Q: What does AM05 give for HfGe (space group Fm-3m)?
A: The density of states within about 0.2 eV of the Fermi level is 0.268 states/eV per atom and the mean Fermi velocity is 4.902 10⁵ m/s.